Simulation summary

formula; symmetry; theory; remark; mixing enthalpy with respect to Imm2 AlB3N3P and Imm2 InB3N3P [meV per atom]
AlInB6N6P2; C2, no. 5; r2SCAN+D3(BJ); doubtful: the cell and its end members may not have kept one structure; -30.27